Computed values

crystal & symmetry & theory & result \\
\hline
As3 Si1 Zr2 & P$\bar{4}$m2 & r2SCAN, intrinsic part, bands filled at 300 K & spin Hall conductivity (r2SCAN) -162 ħ/e S/cm \\
In3 Se4 & Fd$\bar{3}$m & r2SCAN, intrinsic part, bands filled at 300 K & spin Hall conductivity (r2SCAN) 97 ħ/e S/cm; σ$_{SH}$ (r2SCAN, spin ∥ spin current) 0 ħ/e S/cm \\